## SiH2OC(CH3)(CHC(CH3)(O))* → acac* + SiH2* on Ir(100), acac: acetylacetonate
harmonic transition-state theory on rev-vdW-DF2 results
remark: this method missed its lab check on barriers; the saddle is mainly another motion than the bond's breaking; further bonds break past the saddle
log10 of the forward rate constant in s⁻¹ (200 °C): 11.1
log10 of the forward rate constant in s⁻¹ (300 °C): 11.4
log10 of the forward rate constant in s⁻¹ (400 °C): 11.6
log10 of the backward rate constant in s⁻¹ (300 °C, per site at unit coverages): 10.4